monoclinic K6Ge2O7 (space group P21/c) / DFT-r2SCAN / effective mass of electrons at an angle of 19° to [101] 0.45 m_e / electron mass transverse to that direction 0.47 m_e
C10H8O6Pb (space group C2/c) / r2SCAN+rVV10 / m_e* (4° from [001]) 1.6 m_e / conduction-band effective mass 4° off the bc-plane normal 7.0 m_e / electron effective mass along b 7.3 m_e